InGaZnO4 (amorphous), O atom (bonded to 3 In and 1 Ga; 3.11 Å from the defect) at an O vacancy (charge +2; the missing O was bonded to 2 In and 2 Zn; nearest metals Zn at 2.1 Å, In at 2.3 Å, In at 2.4 Å, Zn at 2.6 Å and Ga at 3.2 Å) by HSE06 on r²SCAN geometries (remark: such values missed their lab check; a learned potential made the glass) -> quadrupole coupling C_Q of ¹⁷O 2.28 MHz